Simulation summary

compound & space group & case & functional & remark & result \\
\hline
gaseous CN⁺ & - & triplet, cation of: cyano radical & PBE0-D3(BJ)//ωB97X-D3(BJ) & the singlet is spin-contaminated, so the true gap is probably about twice this & E(singlet) − E(triplet) 0.30 eV \\
reaction RhH(CO)4(g) + 4 O3(g) → Rh(s) + 4 CO2(g) + 1/2 H2(g) + 4 O2(g) & - & - & optB88-vdW//rev-vdW-DF2 & this method missed its lab check, putting depositions too far uphill & reaction energy (electronic) -15.87 eV; reaction Gibbs energy at 200 °C with all gaseous species at partial pressures of 1 bar -17.62 eV; reaction Gibbs energy at 300 °C with all gaseous species at partial pressures of 1 bar -18.01 eV; reaction Gibbs energy at 400 °C with all gaseous species at partial pressures of 1 bar -18.39 eV \\
gaseous GaH2(OtBu)⁻ & - & doublet, anion of: (tert-butoxo)dihydridogallium & ωB97X-D3(BJ) & - & Hirshfeld-integrated spin density ρ_s on the tert-butoxide group 0.10 \\
hydroxylated m-HfO2(-111) slab with 2.3 singly coordinated and 2.3 bridge-bonded OH groups per nm² of surface & - & O atom (bonded to C) of intact adsorbed Mo(CO)6, coverage 0.76 per nm² & r2SCAN+rVV10 & a bond of the surface opens & r(O-C) 1.14 angstrom; z coordinate relative to the highest non-hydrogen atom of the slab without adsorbate 4.5 angstrom \\
the gas-phase dissociative ionization e⁻ + AsCl2(OEt) → AsCl2⁺ + OEt + 2 e⁻ & - & - & PBE0-D3(BJ)//ωB97X-D3(BJ) & not checked against measurements; a structure keeps a stray imaginary mode & thermochemical onset at 0 K 11.66 eV \\
copper cluster containing 6 atoms, supported on molybdenum(110) & - & unreacted with the surface & DFT-PBEsol & the same calculation in r2SCAN+rVV10 missed its lab check & energy of the heaped or upright form less the flat-lying form 1.03 eV \\
amorphous In-Ga-O with In:Ga = 1:1 & - & O atom (bonded to 1 In and 2 Ga; to 1 In and 3 Ga without the defect; 1.81 Å from the defect) at interstitial H (charge -1; as a hydroxyl; nearest metals In at 2.4 Å, Ga at 2.5 Å, In at 2.5 Å, In at 2.7 Å and Ga at 3.0 Å) & LAK on r2SCAN geometries & such values missed their lab check; a learned potential made the glass; metals trap two of the electrons, and in HSE06 such forms are almost never as stable as charge +1; includes a lasting rearrangement of the glass & C_Q (e²qQ/h) of ¹⁷O -5.49 MHz \\
4H-SiC & P63mc & interstitial Ni, 4H polytype, charge +2, spin 1, about C3v symmetry, nucleus: Si with 4 C at 1.87 to 1.91 Å, 3.97 Å from the atom with the most spin, mean of 3 alike & PBEsol on HSE06 geometries & - & net spin within the atom's Voronoi cell 0.027 electrons \\
gas-phase reaction Al(Me-amd)(CH3)2 → Al(CH3)2 + Me-amd & - & Me-amd: N,N'-dimethylacetamidinate & rev-vdW-DF2//PBE0-D3(BJ) & not checked against measurements & enthalpy of reaction at 298 K 466.9 kJ/mol \\
amorphous Al2O3 with 7.2 OH per nm² & - & reaction CF3COOH → C2O2F3* + H*, 1.11 nm² cell, gas at 10 Pa & transition-state theory on r2SCAN+rVV10 & this method missed its lab check on sticking probabilities; no saddle was found; one patch of a glass that a learned potential made; the product can fall back, so it assumes a further step that takes 1 s; the slab has a lower form & common logarithm of the net per-site reaction rate in s⁻¹ at 150 °C, competition from other reactions ignored 4.4; common logarithm of the net per-site reaction rate in s⁻¹ at 250 °C, competition from other reactions ignored 2.3; common logarithm of the net per-site reaction rate in s⁻¹ at 350 °C, competition from other reactions ignored -0.4; common logarithm of the net per-site reaction rate in s⁻¹ at 450 °C, competition from other reactions ignored -2.3 \\
substitutional F on the O site in amorphous In-Zn-O (In:Zn = 1:3) & - & - & hybrid DFT (HSE06) & a learned potential made the glass; not checked against measurements; the sites that gave a value needn't be typical & O vacancy filling energy standard deviation across sites (½F2 as the source, initial charge 0, final charge +1, Fermi energy at the CBM) 0.36 eV; O vacancy filling energy standard deviation across sites (½F2 as the source, initial charge +2, final charge +1, Fermi energy at the CBM) 0.42 eV \\
gas-phase reaction BMe(OH)2 → B(OH)2 + Me & - & - & a collision-limit estimate on r2SCAN-D4//PBE0-D3(BJ) & not checked against measurements & upper bound on log10(k∞/s⁻¹) at 200 °C -27.0; upper bound on log10(k∞/s⁻¹) at 300 °C -19.1; upper bound on log10(k∞/s⁻¹) at 400 °C -13.6 \\
gas-phase reaction As(OMe)3 → AsH(OMe)2 + HCHO & - & - & ωB97M-V//PBE0-D3(BJ) & not checked against measurements & ΔH‡_298K for a single step 223.1 kJ/mol; one-step activation free energy at 298 K and 1 bar 228 kJ/mol; one-step activation free energy at 500 K and 1 bar 230 kJ/mol; one-step activation free energy at 700 K and 1 bar 231 kJ/mol \\
gas-phase reaction Sc(SH)3 → Sc(SH)2 + SH & - & - & ωB97M(2)//PBE0-D3(BJ) & not checked against measurements & ΔH_diss(298 K) of the bond 384.3 kJ/mol \\
amorphous Al2O3 on amorphous SiO2 & - & O atom (bonded to 1 Si at 1.69 Å and 2 Al at 1.76 to 1.91 Å; 2.5 Å from the defect's centre; 1.0 Å into the amorphous Al2O3 from the interface) at an O vacancy with added H (charge +1; 0.3 Å into the amorphous Al2O3 from the interface) in a stack & PBEsol ΔSCF on HSE06 geometries & atoms' shifts narrowly missed their lab check; one small model of the interface; includes a wider rearrangement of the stack & O 1s core-level shift with respect to the mean binding energy in the interior of a-Al2O3 without the defect 1.53 eV; ΔE_init(O 1s) relative to the mean binding energy inside defect-free a-Al2O3 1.33 eV; O 1s CLS, screening part (ref. mean line inside defect-free a-Al2O3) 0.20 eV \\
substitutional O at the Mo site 1.1 Å below the Si-terminated (112) surface of tetragonal MoSi2 & - & O relaxes off the site & RPBE on rescaled rev-vdW-DF2 geometries & the same calculation in rev-vdW-DF2 missed its lab check on pure metals; metastable, as the impurity lies over 1 eV lower away from the site & reaction energy for substituting O for Mo, consuming H2O(g) and releasing H2(g) and Mo(s) 3.22 eV; seg. energy (ref. like site at depth 5.0 Å, negative favors this site) -0.96 eV \\
a-InGaZnO4 at a low density of 4.75 g/cm³ & - & Zn atom (bonded to 3 O at 1.83 to 2.06 Å), defect-free, quenched sample 6 & DFT (r2SCAN) & such values missed their lab check; a learned potential made the glass; the sign means little, as η is near 1 & zinc-67 quadrupolar coupling C_Q -42.7 MHz; quadrupole asymmetry parameter η 0.95 \\
O loss from CH3O* to give CH3* and O* on Si-terminated C49-TiSi2(021) (a axis shortest, b axis longest) & - & - & rev-vdW-DF2 & not checked against measurements & Δ_rE for separately adsorbed species -1.18 eV \\
freestanding rutile-type TiO2 (P42/mnm) nanosheet with (101) faces and a thickness of 3 cation layers & - & bare & r2SCAN+rVV10 & not checked against measurements & effective coordination number (ECN) in cation layer 1 from the surface, top and bottom averaged 4.4; effective coordination number (ECN) in cation layer 2 from the surface, top and bottom averaged 6.0 \\
Si(111) with a monolayer of H (one on each outermost Si atom) & - & etch step (*Si)GeH3 + HF(g) + H2O(g) → *SiH + GeH3F(g) + H2O(g) (HF breaking the last Ge-Si back bond, with H2O as the proton's relay), 1.15 nm² cell & HSE06-D3(BJ)//r2SCAN+rVV10 with a ωB97M-V cluster correction & r2SCAN+rVV10 missed its lab check on barriers; the saddle covers only part of the step & energy barrier from the adsorbed reactants to the transition state 1.99 eV; transition-state energy relative to the separated reactants 1.36 eV; activation energy of the reverse reaction starting from the adsorbed products 1.87 eV \\
gas-phase reaction TaEtF4 → TaEtF3 + F & - & - & PBE0-D3(BJ) & - & ΔH_diss(298 K) of the bond 578.0 kJ/mol; entropy of reaction, ΔS_rxn (T = 298 K, P = 1 bar) 149 J/(mol K) \\
a-GaF3 & - & reaction Ga* + 3 F* + SiCl4(g) → Ga vacancy + GaF2Cl(g) + SiFCl3(g) at a top Ga atom (originally bonded to 5 F), 1.39 nm² cell & rev-vdW-DF2//r2SCAN+rVV10 & r2SCAN+rVV10 missed its lab check on which materials etch; one site of one small amorphous model & ΔE_rxn per atom removed (overall reaction) 1.57 eV \\
methylated amorphous SiO2 with 2.8 × 10¹⁴ Si-CH3/cm² and 1.4 × 10¹⁴ OH/cm² (SiOCH model) & - & reaction O-H* + MoF6 → O-MoF5* + HF, 1.45 nm² cell, gas at 10 Pa & transition-state theory on HSE06-D3(BJ)//r2SCAN+rVV10 & r2SCAN+rVV10 missed its lab check on sticking probabilities; one patch of a glass that a learned potential made; the slab may have a lower form & common logarithm of the net per-site reaction rate in s⁻¹ at 150 °C, competition from other reactions ignored -5.7; common logarithm of the net per-site reaction rate in s⁻¹ at 250 °C, competition from other reactions ignored -4.7; common logarithm of the net per-site reaction rate in s⁻¹ at 350 °C, competition from other reactions ignored -4.1; common logarithm of the net per-site reaction rate in s⁻¹ at 450 °C, competition from other reactions ignored -3.5 \\
SiMe2(NMe2)2 adsorbed on Ru(0001), with a full layer of H in fcc hollows & - & coverage 0.99 per nm², intact & r2SCAN+rVV10 & not checked against measurements; at best metastable, as a reacted form is lower in r2SCAN+rVV10 & adsorption energy, negative when adsorption is favourable -0.74 eV \\
the gas-phase dissociation InCl2(NEt2) → InCl2 + NEt2 & - & - & B2GP-PLYP-D3(BJ)//ωB97X-D3(BJ) & not checked against measurements & ΔE_diss(0 K) 2.44 eV \\
solid Ba(C12H26O6)(hfac)2 (C12H26O6 has SMILES COCCOCCOCCOCCOCCOC) & - & molecular crystal, space group C2/c, 4 formula units per primitive cell & r2SCAN+rVV10//rev-vdW-DF2 & the same calculation in rev-vdW-DF2 missed its lab check on differences between like compounds & energy of sublimation in the static-lattice approximation 182.6 kJ/mol; sublimation enthalpy at 298 K from the static energy with a −2RT correction 177.6 kJ/mol \\
dissociation of IrH(PF3) into Ir(PF3) and H in the gas phase & - & - & CCSD(T)//ωB97X-D3(BJ) & not checked against measurements; includes a large, rough spin-orbit shift & ΔE_diss(0 K) 2.83 eV \\
ZnTe (zinc telluride) & F-43m & H interstitial at the (111) coherent twin boundary, a rotation twin, charge +1 & PBEsol on r2SCAN geometries & not checked against measurements & minimum segregation energy over sites in the planar fault, for the side of the polar fault on which the defect has the lower energy, negative if bound to the fault -0.025 eV \\
intermediate of the gas-phase reaction HN(CH3)2 + Si(OCH3)(OSiH3)3 → CH3OH + Si(OSiH3)3(N(CH3)2) & - & singlet, whose only reacting bonds are the old H-N and the new Si-N; second reactant: a molecular model of a methoxy group; surface modeled: silica & ωB97X-D3(BJ) & - & r(H–N) of the scissile bond 1.08 angstrom; MBO of the H–N bond that breaks in the reaction 0.77; r(Si–O) of the scissile bond 2.68 angstrom; MBO of the Si–O bond that breaks in the reaction 0.06; H-O bond distance (bond that forms during the reaction) 1.56 angstrom; Mayer bond order for the hydrogen–oxygen bond established in the course of the reaction 0.21 \\
(31-42) TB in hcp-Ti & - & - & PBEsol + Landauer transport & the same calculation in r2SCAN missed its lab check; may depend on the cell's size; its magnetic state is unsure & spin-up RA product 5.20 fΩ m²; spin-down specific resistance 5.20 fΩ m² \\
isolated neutral Pd–Re diatomic system & - & lowest electronic state found, spin-unrestricted & scalar-relativistic r2SCAN & - & ⟨S²⟩ at 0.9 Å 3.81; ⟨S²⟩ at 1 Å 3.79; ⟨S²⟩ at 1.1 Å 1.45; ⟨S²⟩ at 1.2 Å 0.76; ⟨S²⟩ at 1.3 Å 0.76; ⟨S²⟩ at 1.4 Å 0.76 \\
1.3×10²¹ cm⁻³ Sn-doped SiC (polytype 4H, P63mc, C-site dopant fraction 2.78%) & - & periodic array of neutral dopants, site beside 4 Si (hexagonal), at the undoped r2SCAN lattice, site symmetry 3m, no spin-orbit coupling & HSE06 on r2SCAN geometries & not checked against measurements; another form is close in energy, and other methods may prefer it; the valence band edge is ill-defined & calculated mean energy of the third-lowest Sn p level in the gap (above the valence band edge) 1.12 eV; calculated bottom of the third-lowest Sn p level in the gap (above the valence band edge) 1.12 eV; calculated top of the third-lowest Sn p level in the gap (above the valence band edge) 1.12 eV; filling of the third-lowest Sn p level in the gap 100 %; share on Sn of the third-lowest Sn p level in the gap 34 % \\